Simulation summary

TiNbTe (space group P4/nmm) by a learned potential, on a structure that the potential relaxed and DFT didn't -> mean atomic volume of the structure optimised with a machine-learned potential and not with DFT 21.07 Å³ per atom, ΔEf with both energy and relaxation from an ML potential instead of DFT -0.494 eV atom⁻¹, energy relative to competing phases from a machine-learning potential, on a geometry optimized with the potential but not with DFT 75 meV/atom
Sn2TaSe2 (space group P6_3/mmc) by DFT-r2SCAN -> hyperbolic bandwidth 0.00 eV, C*ab 8, L* colour parameter 79, CIELAB red–green component 7, CIE 1976 colour parameter b* 5, plasma energy (minimum over polarisation directions) 2.36 eV
Tl2NiTiO6 (space group P21/c), (012) surface by DFT-r2SCAN -> surface energy 1.08 J m⁻²
Zn3AlPS3 (space group Amm2) by DD-RSH-CAM with spin-orbit coupling -> theoretical bandgap 3.55 eV
BaPbAl4O8 (space group Pm), temperature: 300 by Boltzmann equation in the hybrid HSE06 -> mean phonon thermal conductivity at 300 K from Boltzmann transport with the HSE06 hybrid functional 2.20 W/m·K, lowest principal lattice thermal conductivity (LTC) at 300 K from an HSE06 phonon BTE calculation 1.86 W/m·K, max-to-min anisotropy ratio of the phonon thermal conductivity at 300 K from HSE06 BTE calculations 1.32, mean relative phonon linewidth at 300 K (HSE06) 2.7 %, κC/(κP + κC) at 300 K (phonon BTE, HSE06) 27.10 %
rutile-type silica, temperature: 300, bands: hse06, carriers: electrons, doping: 19 by strained cells' levels (r2SCAN, without spin-orbit coupling) -> electron DP constant 17.6 eV
V3NiB5 (space group Cmcm) by DFT-r2SCAN -> heat of formation -0.72 eV atom⁻¹
Ca7Ge4Cl28 (space group P-1) by r2SCAN+rVV10 -> G-modulus 6 GPa, elastic modulus 15 GPa
perovskite manganese titanate (001) by r2SCAN+U -> surface energy 1.20 J m⁻²
Zn4Sn2SeS3Cl8 (space group P2/c) by an independent-particle absorption spectrum (r2SCAN+rVV10, shifted to HSE06's gap) -> theoretical offset of the absorption edge above Eg 0.42 eV, birefringence Δn at 589 nm 0.021, index of refraction n for 589 nm light 2.10
Cs6Sr2Si2S8IBr (space group P2_1) by DFT-r2SCAN -> volume per atom 34.9 Å³ per atom
LaSiAs2P (space group P2_1) by r2SCAN0 -> theoretical bandgap 1.26 eV
lutetium oxide (100) (space group Pbcn) by DFT-r2SCAN -> surface energy 1.36 J m⁻²
CaIn3N4 (111) (space group P-43m) by r2SCAN+rVV10 -> surface energy 1.17 J m⁻²
CaPtSn2O6 (space group Cmmm) by r2SCAN, Reuss's bound at 300 K -> BR (300 K, r2SCAN) 168.8 GPa
BeSc2TiO6 (space group Pnma) by DFT-r2SCAN -> net magnetization 0.00 Bohr magnetons per atom
Ag2MgGeTe4 (space group I-4), temperature: 900, bands: hse06, carriers: holes, doping: 19 by strained cells' levels (r2SCAN, without spin-orbit coupling) -> deformation potential E_def of the valence band 1.8 eV
Nb2MoAl (space group P4_2/mmc) by DFT-r2SCAN -> mass per unit volume 7.72 g cm⁻³, E_compound − E_competing phases 58 meV/atom, atomization energy per atom 5.75 eV atom⁻¹, density of states at the Fermi level 0.99 per eV per atom
titanium nitride (space group P6_3/mmc) by anisotropic Eliashberg theory in r2SCAN -> anisotropic Eliashberg Tc (r2SCAN) 2.6 K; vs experiment: TiN (rock-salt (B1), Fm-3m): superconducting temperature 5.6 K
Ac2Po3S2 (space group Cmcm) by r2SCAN, from the Fermi surface -> ⟨ωp⟩ 6.09 eV
BeB4S7 (space group C2), temperature: 300, mass of: Be, mass: 87.6 by Boltzmann equation in the hybrid HSE06, with Be's mass set to 87.6 -> average lattice thermal conductivity at 300 K from the Boltzmann transport equation (HSE06, mass of one element changed) 25.34 W/m·K, phonon thermal conductivity κph in the best heat-conducting direction at 300 K from HSE06 Boltzmann transport, with the mass of one atomic species altered 26.87 W/m·K, HSE06 Boltzmann-transport lattice thermal conductivity κl along the poorest-conducting direction at 300 K after mass substitution on one element 24.55 W/m·K, lattice thermal conductivity anisotropy ratio κ_max/κ_min at 300 K (BTE, HSE06, one element's mass changed) 1.09, mean lattice thermal conductivity κl at 300 K from HSE06 Boltzmann transport, with all elements monoisotopic and one assigned a different mass 25.78 W/m·K, mean relative phonon linewidth at 300 K (BTE, HSE06, one element's mass changed) 0.48 %
LuPt2Ga2 (space group P-3m1) by DFT-r2SCAN -> heat of formation -0.91 eV atom⁻¹
Li2HfP2 (space group P-3m1) by r2SCAN+rVV10 -> mass per unit volume 5.08 g cm⁻³, E_compound − E_competing phases -33 meV/atom, atomization energy per atom 4.46 eV atom⁻¹
tetragonal thallium indium ditelluride (space group I4/mcm), temperature: 300 by r2SCAN+rVV10 -> κL along the highest-κ direction at 300 K (r2SCAN, BTE) 1.01 W/m·K, Tr(κL)/3 of the isotopically pure material at 300 K (BTE, r2SCAN functional) 0.54 W/m·K, relative weight of four-phonon processes in the scattering of heat-conducting phonons at 300 K (r2SCAN Boltzmann transport) 29.3 %, phonon mean free path at which the normalized cumulative κL reaches 0.5 (BTE with r2SCAN, T = 300 K) 3.8 nm, BTE-calculated LTC along the a axis at 300 K using r2SCAN 0.31 W/m·K, κ_lat,b (300 K, BTE, r2SCAN) 0.31 W/m·K; vs experiment: thermal conductivity 0.5 W/(m K) (TlSe type)
KLuO2 (space group R-3m) by DFT-r2SCAN -> net magnetization 0.00 Bohr magnetons per atom
ZrNbC2 (space group P-3m1), spin-orbit: if heavy by r2SCAN with the coupling to phonons -> Sommerfeld coefficient γ (r2SCAN, SOC-corrected where applicable) 3.91 mJ/(mol K²)
Na9Li3Fe6(PO4)8 (space group R3) by r2SCAN+U -> G-modulus 26 GPa, elastic modulus 62 GPa
Ag3Sn2Si3P6 (space group I-43m) by DFT-r2SCAN -> bulk modulus B 76 GPa
Sn(C2H6)(HF)2F2·2H2O (space group P1) by DFT-HSE06 -> theoretical minimum vertical gap between the valence and conduction bands 6.09 eV
anti-ThCr2Si2-type La2BiO2 (105) by r2SCAN+rVV10 (remark: perhaps lowered by a distortion) -> surface energy 0.98 J m⁻²
gallium monoxide (001) (space group Imm2) by DFT-r2SCAN (remark: may be polar) -> surface energy 1.12 J m⁻²
Sn5TeS4 (space group Cmc21) by DFT-r2SCAN -> G-modulus 14 GPa, elastic modulus 35 GPa